Simulation summary

Formula, Symmetry, Method, Formation enthalpy [eV/atom]
Pt7In, Fm-3m, PBEsol, -0.18